Simulation summary

Calculations on Ti₂CSi [Imm2] with PBEsol yield a volume of 12 Å³/atom.
With PET-OMat-S (machine-learned potential), we obtain for CoFeSi₄ [R-3m] a volume of 13 Å³/atom.
Calculations on TiHf₃N₄ [Pm-3m] with PET-OMat-S (machine-learned potential) yield a volume of 11 Å³/atom.
With MACE-MPA-0 (machine-learned potential), we obtain for SnSi [I-4m2] a volume of 22 Å³/atom.